DFT results

SevenNet-l3i5 (machine-learned potential) gives NbWRu6Si4 in I4/mmm a shear modulus (VRH average) of 58.56 GPa, a polycrystalline Young's modulus (Hill) of 162.6 GPa, a highest zone-center phonon frequency of the computed cell of 364.2 1/cm, a mixing energy relative to WRu3Si2 and NbRu3Si2 in the P4/mmm structure of -26.59 meV per atom, a νH of 0.389 and a polycrystalline longitudinal elastic wave velocity vl of 5.693 km/s.

r2SCAN gives rhombohedral ordered PbS0.8Te0.2 in R-3m (ε_biax = -2% in the (11-20) plane) an atomic volume of 27.5 A^3/atom.

PBEsol gives GdSiO in C2/m a highest spin moment of any atom of 6.800 μB.

r²SCAN+SOC predicts that NbRu7 in Cmm2 has an electronic density of states near the Fermi level (within about 0.2 eV) of 0.852 states/eV per atom.

r2SCAN predicts that rhombohedral Ga2Al5N7 in R3m (remark: without LO-TO splitting) has a highest-frequency Γ mode without LO–TO splitting of 876 1/cm.

LDA predicts that tetragonal ScRhNi2 in P4/mmm (with the lattice vectors of ScRhPt2) has a calculated Eg of 0.00 eV.

r2SCAN predicts that orthorhombic ordered Cd0.5Hg0.25Zn0.25Se0.75S0.25 in Pmm2 (+2.4% biaxial (001) strain at constant perpendicular cell length) (remark: without LO-TO splitting) has a highest-frequency Γ mode without LO–TO splitting of 251 1/cm.

r²SCAN+D3(BJ) predicts that monoclinic CoAsO4 in C2/m has an atomic volume of 10.3 A^3/atom.